Computed values

Formula  System  Theory  Remark  Kinetic energy left in the outward centre-of-mass motion of SiF3 once free of the surface, estimated for a recoil of 14.59 eV [eV]  Kinetic energy left in the outward centre-of-mass motion of SiF3 once free of the surface, estimated for a recoil of 15.39 eV [eV]
non-crystalline Si3N4 with NH2 and NH, rearranged, then with added HF at an areal density of 6.9 nm⁻²  recoil ejection of SiF2 from the surface, SiF2 recoiling as a unit along the outward normal, bound to the surface by 2 Si–N bonds, its Si initially 3.41 Å below the uppermost atom, 1.16 nm² supercell at 0 K  r2SCAN molecular dynamics  not checked against measurements; a learned potential made the glass  0.33  1.55